{"formula": "PtNaCsP2", "sg": "Cmcm, orthorhombic", "xc": "r2SCAN+rVV10", "density [g/cm³]": 5.51, "energy above competing phases [meV/atom]": 34, "cohesive energy [eV/atom]": 3.66}
{"formula": "MoBr3", "sg": "R-3c, rhombohedral", "expt.": "MoBr3 (hexagonal, P63/mcm): density 4.89 g/cm³ (298 K)", "xc": "r2SCAN+rVV10", "density [g/cm³]": 5.34, "energy above competing phases [meV/atom]": 98, "cohesive energy [eV/atom]": 3.28}
{"formula": "Cu2BiTlO4", "sg": "Imm2, orthorhombic", "xc": "r2SCAN", "density [g/cm³]": 8.89, "energy above competing phases [meV/atom]": 51, "cohesive energy [eV/atom]": 3.81}
{"formula": "CrCo3AgSe5", "sg": "P3m1, trigonal", "xc": "r2SCAN", "density [g/cm³]": 5.70, "cohesive energy [eV/atom]": 3.70}
{"formula": "LiYPb", "sg": "F-43m", "xc": "r2SCAN", "density [g/cm³]": 6.91, "energy above competing phases [meV/atom]": 212, "cohesive energy [eV/atom]": 3.31, "states at Fermi level [per eV per atom]": 0.12}
{"formula": "Al3Pd2La", "sg": "Cmcm, orthorhombic", "xc": "r2SCAN", "density [g/cm³]": 6.30, "energy above competing phases [meV/atom]": 36, "cohesive energy [eV/atom]": 4.66, "states at Fermi level [per eV per atom]": 0.44}
{"formula": "TlMgCl3", "sg": "Pnma", "xc": "r2SCAN+rVV10", "density [g/cm³]": 4.62, "energy above competing phases [meV/atom]": 11, "cohesive energy [eV/atom]": 3.46}
{"formula": "Sn2Ag2Sm", "sg": "I4/mmm, tetragonal", "xc": "r2SCAN", "density [g/cm³]": 8.43, "energy above competing phases [meV/atom]": 60, "states at Fermi level [per eV per atom]": 0.22}